TM predicts that monoclinic Ba2Sr2ZnHgBi4 in Cm (remark: doubtful: it includes the strain energy of another functional's geometry) has an enthalpy of mixing ΔH_mix from the Cmc21 end members BaSrZnBi2 and BaSrHgBi2 of 1.947 meV atom⁻¹.